DFT results

## B2 RuAl (Pm-3m), (110) surface, 10.5 Å film
r²SCAN results
density of states within about 0.2 eV of the Fermi level: 0.873 states/eV per atom

## Y2C2IBr (Cm), isolated sheet, layer count 2
r²SCAN results
density of states within about 0.2 eV of the Fermi level: 0.286 states/eV per atom

## C49 HfSi2 (Cmcm), (110) surface, t_film = 14.3 Å
PW91 results
density of states within about 0.2 eV of the Fermi level: 0.329 states/eV per atom

## Ag3Zn (C2/m), (010) surface, t_film = 8.5 Å
LDA results
density of states within about 0.2 eV of the Fermi level: 0.318 states/eV per atom

## Fe3Ni2, (001) slab, t_film ≈ 13 Å, surface ∥ parent {100}_tet, Pd replacing the outermost Ni
r2SCAN+rVV10 results
density of states within about 0.2 eV of the Fermi level: 0.609 states/eV per atom
spin polarisation near the Fermi level: -53.65 %
largest spin moment on one atom: 3.050 μB

## LaNiBN (P4/nmm), (001) surface, 7.5 Å film
PBE results
density of states within about 0.2 eV of the Fermi level: 0.616 states/eV per atom

## TaGeC2 (P6_3mc), (10-10) surface, t_film = 8.4 Å
r2SCAN+rVV10 results
density of states within about 0.2 eV of the Fermi level: 0.275 states/eV per atom

## CoNi3Si2 (P2_1/m), (010) surface, t_film = 3.7 Å
PBEsol results
density of states within about 0.2 eV of the Fermi level: 1.119 states/eV per atom

## C54 TiGe2, (100) surface, t_film = 6.3 Å
optB88-vdW results
density of states within about 0.2 eV of the Fermi level: 0.844 states/eV per atom

## IrSi2 (Fm-3m), (111) surface, t_film = 6.6 Å
PBEsol results
density of states within about 0.2 eV of the Fermi level: 0.501 states/eV per atom

## FePtPd2Ni2 (C2), (100) surface, t_film = 8.7 Å
PBE results
density of states within about 0.2 eV of the Fermi level: 1.113 states/eV per atom
spin polarisation near the Fermi level: -65.51 %
largest spin moment on one atom: 3.172 μB

## TiMoC (I-4m2), (100) surface, t_film = 8.5 Å
r²SCAN results
density of states within about 0.2 eV of the Fermi level: 0.715 states/eV per atom